Computed values

a single Cu adatom on Cu(100) under 1.5% of biaxial tension
functional: r2SCAN+rVV10
nearest Cu neighbor distance in the transition-state geometry of the most favorable hop: 2.28 Å
saddle-point height over the outermost atom of the clean surface, lowest-energy hopping path: 1.78 Å
Bader charge at the transition state for the most favourable hop: 0.01 e
abs(μ_spin) on the adatom (Hirshfeld, easiest-hop saddle): 0.00 μ_B